DFT results

alpha-PbF2 (space group Pnma) / HSE06@PBE / computed lowest direct band-gap energy E_dir: 5.771 eV [experiment: PbF2 (cubic, Fm-3m): band gap = 5.0 eV]
ThCr2Si2-type LaCo2P2 / r2SCAN / computed energy band gap: 0.00 eV [experiment: band gap = 0 eV (a metal, no gap)]
AlInO3 (space group R3c), (11-20) surface, 10.3 Å film / PBEsol / surface energy σ: 1.43 J/m2
rhenium molybdenum tungsten sulfide (ReMoW2S8), 2D sheet / revPBE / density of states N(E) averaged over approximately EF ± 0.4 eV: 0.261 states/eV per atom
rubidium molybdenum oxide (Rb2MoO4) (space group P-1, #2), Mo-site W, 1 out of 4 / HSE06@PBE / computed largest energy gap near the Fermi level: 6.290 eV / computed ε(lowest unoccupied) − ε(highest occupied): 6.290 eV
NiCuZn2 intermetallic (space group Pmmm, #47), (110)-oriented surface, 10.4 Å thick / r2SCAN / density of states N(E) averaged over approximately EF ± 0.2 eV: 0.414 states/eV per atom
Li4NiPdAs4 (space group C2/m), (100) surface, 12.6 Å film / r2SCAN / density of states N(E) averaged over approximately EF ± 0.2 eV: 0.186 states/eV per atom
LiF (space group Fm-3m), (110) surface, 12.9 Å film / LDA (VWN) (remark: doubtful: it includes the strain energy of another functional's geometry) / surface energy σ: 0.99 J/m2 [experiment: LiF (Fm-3m): surface energy = 0.34 J/m² (experimental)]
baddeleyite-type NbNO (space group P21/c), (001) surface, 5.1 Å film / MACE-MPA-0 (machine-learned potential) / surface energy σ: 1.07 J/m2
hafnium zirconium oxide (HfZrO4) (space group Pmmm, #47) / SevenNet-0 (machine-learned potential) / average volume per atom: 13.0 A^3/atom
iridium oxide (IrO2) (space group P42/mnm, #136), neutral native O interstitial, 24 atoms per supercell / r²SCAN+rVV10 / density of states N(E) averaged over approximately EF ± 0.4 eV: 0.468 states/eV per atom
Heusler LuAu2In, (110)-oriented surface, 7.4 Å thick / PBEsol / density of states N(E) averaged over approximately EF ± 0.2 eV: 0.537 states/eV per atom